First-principles data

Pd2InSn (P4/mmm) | WC (remark: doubtful) | mean Fermi velocity: 8.143 10⁵ m/s
YCO3F (P-62m) | r2SCAN-L | formation energy: -2.8 eV/atom
Sc6Ir3CuAg2 (Immm) | DFT (r2SCAN) | density: 8.876 g/cm³ | mean distance to the nearest neighbour: 2.803 Å | lattice constant a: 4.634 Å | lattice constant b: 6.542 Å | lattice constant c: 13.89 Å | mean distance from Cu to its 8 nearest neighbours: 2.795 Å
ZrV4W (F-43m), at 9 GPa | OFR2 | volume: 14 Å³/atom
BaAg2As2 (I4/mmm), at the lattice parameters of BaAg2Si2 | hybrid DFT (HSE06) | lowest optical phonon at the zone centre (negative if imaginary): -67.36 cm⁻¹
SrPdAl3 (I4mm) | DFT (r2SCAN) | lattice constant a: 4.354 Å | lattice constant c: 11.02 Å | density: 4.371 g/cm³ | mean distance to the nearest neighbour: 2.691 Å | shortest distance from Al to its first shell of neighbours: 2.541 Å | longest distance from Al to its first shell of neighbours: 3.079 Å
Mn5Fe3 (R32) | DFT-PBEsol (remark: doubtful: the cell and its end members may not have kept one structure) | energy of mixing from Mn and Fe in the Pm-3n structure: 38.40 meV/atom
CuAg (Pmmn) | DFT-PBEsol | Poisson's ratio (Hill average): 0.383 | longitudinal speed of sound in a polycrystal: 4.267 km/s | transverse speed of sound in a polycrystal: 1.860 km/s | elastic Debye temperature: 258.4 K
BaCaF2 (C2/m) | DFT (r2SCAN) | lattice constant a: 7.608 Å | lattice constant b: 4.396 Å | lattice constant c: 6.783 Å | density: 3.399 g/cm³ | mean distance to the nearest neighbour: 2.358 Å | mean distance from Ca to its 2 nearest neighbours: 2.246 Å
CsPbInCl6 (P312) | DFT-PBEsol (remark: doubtful: two programs disagree under PBEsol) | hole mass (harmonic mean over directions): 7.928 m_e
GaAl3N3P (Amm2) | DFT (r2SCAN) | volume: 13 Å³/atom
TaVFe4Ga2 (I4/mmm) | DFT-PBEsol | elastic constant C33: 367.0 GPa | elastic constant C44: 136.0 GPa | Poisson's ratio (Hill average): 0.282 | longitudinal speed of sound in a polycrystal: 6.232 km/s | transverse speed of sound in a polycrystal: 3.433 km/s | elastic Debye temperature: 498.5 K
HfZrSe2Te2 (P-3m1), biaxial ε_∥ = -0.5%, (0001) plane | HSE06+D3(BJ) | density of states within about 0.2 eV of the Fermi level: 0.180 states/eV per atom | energy relative to the unstrained cell: 0.436 meV/atom | mean in-plane stress, positive in tension: -0.632 GPa
Hg5Se2Te3 (R3m), +1.5% uniaxial strain along [1-100] | GAM | lowest optical phonon at the zone centre (negative if imaginary): 15.66 cm⁻¹
Li3MoO3F3 (R3), +2% (0001) biaxial strain, out-of-plane dimension fixed | r2SCAN+SOC | energy relative to the unstrained cell: 3.975 meV/atom | mean in-plane stress, positive in tension: 2.977 GPa
Na2SiTeO6 (R3) | DFT-PBEsol | bulk modulus: 93 GPa